hexagonal Li2B10H10 in No. 181 was studied in r²SCAN shifted to the HSE06 gap, where its RI (long-wavelength limit) equals 1.79, its high-frequency dielectric constant ε∞ equals 3.20, its refractive index at 589 nm equals 1.82, its double refraction at long wavelengths equals 0.030, its birefringence at 589 nm equals 0.036 and its Vd equals 35.
LaInSe2 in Amm2 was studied in r²SCAN+rVV10 shifted to the HSE06 gap, where its RI (long-wavelength limit) equals 3.81, its high-frequency dielectric constant ε∞ equals 14.5, its refractive index at 589 nm equals 4.09, its double refraction at long wavelengths equals 0.968, its birefringence at 589 nm equals 0.655 and its threshold energy for direct absorption of 1 per micrometer equals 0.79 eV.
triclinic C3H5NS2 in No. 2 was studied in r²SCAN+rVV10 shifted to the HSE06 gap, where its RI (long-wavelength limit) equals 1.91, its high-frequency dielectric constant ε∞ equals 3.64, its refractive index at 589 nm equals 1.97, its double refraction at long wavelengths equals 0.442, its birefringence at 589 nm equals 0.511 and its Vd equals 20.
rhombohedral Tl2BaSe2 in No. 166 was studied in r²SCAN shifted to the HSE06 gap with spin–orbit coupling, where its RI (long-wavelength limit) equals 2.85, its high-frequency dielectric constant ε∞ equals 8.11, its refractive index at 589 nm equals 3.39, its double refraction at long wavelengths equals 0.079, its birefringence at 589 nm equals 0.110 and its threshold energy for direct absorption of 1 per micrometer equals 2.09 eV.
BiIn2GaS6 in C2/c was studied in r²SCAN shifted to the HSE06 gap with spin–orbit coupling, where its RI (long-wavelength limit) equals 2.70, its high-frequency dielectric constant ε∞ equals 7.28, its refractive index at 589 nm equals 3.25, its double refraction at long wavelengths equals 0.135, its birefringence at 589 nm equals 0.417 and its threshold energy for direct absorption of 1 per micrometer equals 2.08 eV.
Experimentally, LuAlO3 (Pnma) has a refractive index of 1.94 (single crystal, at 365 nm, Ce-activated). tetragonal LuAlO3 in No. 140 was studied in r²SCAN shifted to the HSE06 gap, where its RI (long-wavelength limit) equals 1.95, its high-frequency dielectric constant ε∞ equals 3.81, its refractive index at 589 nm equals 1.98, its double refraction at long wavelengths equals 0.079, its birefringence at 589 nm equals 0.084 and its Vd equals 57.
Experimentally, AgAlS2 (chalcopyrite, I-42d) has a refractive index of 2.3. Within r²SCAN shifted to the HSE06 gap, AgAlS2 in P3m1 is found to have a RI (long-wavelength limit) of 2.57, a high-frequency dielectric constant ε∞ of 6.61, a refractive index at 589 nm of 2.72, a double refraction at long wavelengths of 0.174, a birefringence at 589 nm of 0.211 and a Vd of 13.
Within r²SCAN shifted to the HSE06 gap with spin–orbit coupling, Ba2SrPbS4 in Imma is found to have a RI (long-wavelength limit) of 2.39, a high-frequency dielectric constant ε∞ of 5.69, a refractive index at 589 nm of 2.57, a double refraction at long wavelengths of 0.028, a birefringence at 589 nm of 0.045 and a Vd of 8.9.
Within r²SCAN+rVV10 shifted to the HSE06 gap, Sr3LaP3 in P213 is found to have a RI (long-wavelength limit) of 2.94, a high-frequency dielectric constant ε∞ of 8.62, a refractive index at 589 nm of 3.70, a threshold energy for direct absorption of 1 per micrometer of 1.84 eV, a theoretical absorption onset relative to the band gap of 0.02 eV and a threshold energy for direct absorption of 10 per micrometer of 2.29 eV.
monoclinic Bi2GaSe4Cl in No. 12 was studied in r²SCAN+rVV10 shifted to the HSE06 gap, where its RI (long-wavelength limit) equals 3.35, its high-frequency dielectric constant ε∞ equals 11.2, its refractive index at 589 nm equals 4.09, its double refraction at long wavelengths equals 0.296, its birefringence at 589 nm equals 0.532 and its threshold energy for direct absorption of 1 per micrometer equals 1.87 eV.
Within r²SCAN+U shifted to the HSE06 gap, K2CoF6 in Fm-3m is found to have a RI (long-wavelength limit) of 1.59, a high-frequency dielectric constant ε∞ of 2.51, a refractive index at 589 nm of 1.62, a Vd of 25, a threshold energy for direct absorption of 1 per micrometer of 3.96 eV and a theoretical absorption onset relative to the band gap of 0.14 eV.
Within r²SCAN shifted to the HSE06 gap, tetragonal KBC4N4 in No. 88 is found to have a RI (long-wavelength limit) of 1.56, a high-frequency dielectric constant ε∞ of 2.43, a refractive index at 589 nm of 1.57, a double refraction at long wavelengths of 0.016, a birefringence at 589 nm of 0.017 and a Vd of 49.
Within r²SCAN shifted to the HSE06 gap, rhombohedral Gd6UO12 is found to have a RI (long-wavelength limit) of 2.01, a high-frequency dielectric constant ε∞ of 4.05, a refractive index at 589 nm of 2.05, a double refraction at long wavelengths of 0.046, a birefringence at 589 nm of 0.049 and a Vd of 36.
hexagonal AgBiCdF6 in No. 174 was studied in r²SCAN shifted to the HSE06 gap, where its RI (long-wavelength limit) equals 1.77, its high-frequency dielectric constant ε∞ equals 3.13, its refractive index at 589 nm equals 1.79, its double refraction at long wavelengths equals 0.021, its birefringence at 589 nm equals 0.021 and its Vd equals 46.
Within r²SCAN+rVV10 shifted to the HSE06 gap, triclinic C20H32Ag2N6O6P2 in No. 2 is found to have a RI (long-wavelength limit) of 1.76, a high-frequency dielectric constant ε∞ of 3.10, a refractive index at 589 nm of 1.80, a double refraction at long wavelengths of 0.179, a birefringence at 589 nm of 0.203 and a Vd of 29.
Within r²SCAN shifted to the HSE06 gap, K5Zr2F13 in C2/m is found to have a RI (long-wavelength limit) of 1.43, a high-frequency dielectric constant ε∞ of 2.05, a refractive index at 589 nm of 1.44, a double refraction at long wavelengths of 0.012, a birefringence at 589 nm of 0.012 and a Vd of 90.
Within r²SCAN+rVV10 shifted to the HSE06 gap, monoclinic C5H8CuO5 in No. 14 is found to have a RI (long-wavelength limit) of 1.62, a high-frequency dielectric constant ε∞ of 2.64, a refractive index at 589 nm of 1.64, a double refraction at long wavelengths of 0.148, a birefringence at 589 nm of 0.159 and a Vd of 46.
AgBiS2 in R-3m was studied in r²SCAN shifted to the HSE06 gap with spin–orbit coupling, where its RI (long-wavelength limit) equals 2.97, its high-frequency dielectric constant ε∞ equals 8.81, its refractive index at 589 nm equals 3.68, its double refraction at long wavelengths equals 0.017, its birefringence at 589 nm equals 0.261 and its threshold energy for direct absorption of 1 per micrometer equals 2.22 eV.
Within r²SCAN shifted to the HSE06 gap, NaBiCrMoO8 in I-4 is found to have a RI (long-wavelength limit) of 2.32, a high-frequency dielectric constant ε∞ of 5.40, a refractive index at 589 nm of 2.47, a double refraction at long wavelengths of 0.124, a birefringence at 589 nm of 0.187 and a Vd of 10.
rhombohedral Sr3CaPtO6 in No. 167 was studied in r²SCAN shifted to the HSE06 gap, where its RI (long-wavelength limit) equals 2.02, its high-frequency dielectric constant ε∞ equals 4.08, its refractive index at 589 nm equals 2.07, its double refraction at long wavelengths equals 0.052, its birefringence at 589 nm equals 0.058 and its Vd equals 29.
cubic Fr2UI6 in No. 225 was studied in r²SCAN+U shifted to the HSE06 gap, where its RI (long-wavelength limit) equals 1.92, its high-frequency dielectric constant ε∞ equals 3.70, its refractive index at 589 nm equals 2.00, its threshold energy for direct absorption of 1 per micrometer equals 2.75 eV, its theoretical absorption onset relative to the band gap equals 0.14 eV and its threshold energy for direct absorption of 10 per micrometer equals 4.24 eV.
Li5GeP3 in P21/c was studied in r²SCAN shifted to the HSE06 gap, where its RI (long-wavelength limit) equals 2.86, its high-frequency dielectric constant ε∞ equals 8.20, its refractive index at 589 nm equals 3.39, its double refraction at long wavelengths equals 0.043, its birefringence at 589 nm equals 0.130 and its threshold energy for direct absorption of 1 per micrometer equals 2.03 eV.
Within r²SCAN+rVV10 shifted to the HSE06 gap, Rb3Tm2ScTe6 in C2/m is found to have a RI (long-wavelength limit) of 2.48, a high-frequency dielectric constant ε∞ of 6.16, a refractive index at 589 nm of 2.77, a double refraction at long wavelengths of 0.163, a birefringence at 589 nm of 0.300 and a threshold energy for direct absorption of 1 per micrometer of 2.62 eV.
Tl3As2F9 in P-3m1 was studied in r²SCAN shifted to the HSE06 gap with spin–orbit coupling, where its RI (long-wavelength limit) equals 1.77, its high-frequency dielectric constant ε∞ equals 3.14, its refractive index at 589 nm equals 1.82, its double refraction at long wavelengths equals 0.027, its birefringence at 589 nm equals 0.036 and its Vd equals 24.